Computed values

## a shorted capacitor of wurtzite Al0.67Sc0.33N (0001) between Mo(110) electrodes, 8 cation planes thick, ordered alloy with zigzag chains of the rarer cation, bcc Mo strained to fit the film, single domain, with Y in place of all the outermost cations at its top interface, polarized away from the top interface
RPBE on r²SCAN+rVV10 geometries results
remark: the same calculation in HSE06 missed its lab check; carriers spilled into the film in r2SCAN+rVV10, so barriers and fields reflect a pinned band edge, not the interface
electron Schottky barrier height with polarization pointing away from the interface: -0.40 eV
electron barrier height for polarization directed toward the interface: 1.42 eV
φ$_{Bp}$ at the interface where P points from the electrode into the film: 3.45 eV
hole injection barrier at the electrode to which the polarization points: 1.63 eV

## Pca2_1 Hf$_{0.5}$Zr$_{0.5}$O$_2$(111) ferroelectric capacitor with Rh(111) electrodes under short-circuit boundary conditions, 6 cation planes thick, ordered alloy, fcc Rh strained to fit the film, abrupt single-domain model, polarization counted from cubic fluorite, with 1 O added for each outermost cation at its top interface, polarized toward the top interface
TASK on r²SCAN+rVV10 geometries results
remark: the same calculation in HSE06 missed its lab check
electron Schottky barrier height with polarization pointing away from the interface: 2.59 eV
electron barrier height for polarization directed toward the interface: 3.50 eV
φ$_{Bp}$ at the interface where P points from the electrode into the film: 2.75 eV
hole injection barrier at the electrode to which the polarization points: 1.84 eV

## Pca2_1 Hf$_{0.5}$Zr$_{0.5}$O$_2$(111) ferroelectric capacitor with Pt(111) electrodes under short-circuit boundary conditions, 6 cation planes thick, ordered alloy, fcc Pt strained to fit the film, abrupt single-domain model, polarization counted from cubic fluorite, with 1/2 O removed for each outermost cation at its top interface, polarized away from the top interface
TASK on r²SCAN+rVV10 geometries results
remark: the same calculation in HSE06 missed its lab check
electron Schottky barrier height with polarization pointing away from the interface: 2.50 eV
electron barrier height for polarization directed toward the interface: 2.77 eV
φ$_{Bp}$ at the interface where P points from the electrode into the film: 2.82 eV
hole injection barrier at the electrode to which the polarization points: 2.55 eV

## MFM capacitor at V = 0 (film: Pca21 Hf$_{0.5}$Zr$_{0.5}$O$_2$ (111), both electrodes: Ru (0001)), 6 cation planes thick, ordered alloy, hcp Ru strained to fit the film, single domain, polarization counted from cubic fluorite, with Ga in place of all the outermost cations and 1/2 O removed for each outermost cation at its top interface, polarized away from the top interface
LDA on r²SCAN+rVV10 geometries results
remark: the same calculation in HSE06 missed its lab check
electron Schottky barrier height with polarization pointing away from the interface: 1.88 eV
electron barrier height for polarization directed toward the interface: 1.69 eV
φ$_{Bp}$ at the interface where P points from the electrode into the film: 2.01 eV
hole injection barrier at the electrode to which the polarization points: 2.20 eV

## shorted Hf$_{0.5}$Zr$_{0.5}$O$_2$ FeCAP (Pca21 phase, (001) orientation) with RuAl(110) on both sides, 8 cation planes thick, ordered alloy, CsCl-type RuAl strained to fit the film, abrupt single-domain model, polarization counted from cubic fluorite, with 1 O added for each outermost cation at its top interface, polarized toward the top interface
r²SCAN+rVV10 results
remark: the same calculation in HSE06 missed its lab check
electron Schottky barrier height with polarization pointing away from the interface: 1.62 eV
electron barrier height for polarization directed toward the interface: 1.53 eV
φ$_{Bp}$ at the interface where P points from the electrode into the film: 3.00 eV
hole injection barrier at the electrode to which the polarization points: 3.08 eV

## a shorted capacitor of polar (Pca21) Hf0.5Zr0.5O2 (001) between Ti-ended TiN(111) electrodes, 8 cation planes thick, ordered alloy, rock-salt TiN strained to fit the film, abrupt single-domain model, polarization counted from cubic fluorite, with 1/2 O removed and 1/2 F added for each outermost cation at its top interface, polarized away from the top interface
LDA on r²SCAN+rVV10 geometries results
remark: the same calculation in HSE06 missed its lab check; the film became distorted at an interface
electron Schottky barrier height with polarization pointing away from the interface: 0.75 eV
electron barrier height for polarization directed toward the interface: 0.32 eV
φ$_{Bp}$ at the interface where P points from the electrode into the film: 3.21 eV
hole injection barrier at the electrode to which the polarization points: 3.64 eV

## wurtzite-type Al$_{0.67}$Sc$_{0.33}$N(0001) capacitor with Ti-terminated TiN(111) electrodes at zero bias, 8 cation planes thick, ordered alloy with zigzag chains of the rarer cation, rock-salt TiN strained to fit the film, abrupt single-domain model, with Al in place of all the outermost cations at its top interface, polarized toward the top interface
PBEsol on r²SCAN+rVV10 geometries results
remark: the same calculation in HSE06 missed its lab check; the electrode is strained by up to 5.6%
electron Schottky barrier height with polarization pointing away from the interface: 0.42 eV
electron barrier height for polarization directed toward the interface: 1.39 eV
φ$_{Bp}$ at the interface where P points from the electrode into the film: 2.42 eV
hole injection barrier at the electrode to which the polarization points: 1.45 eV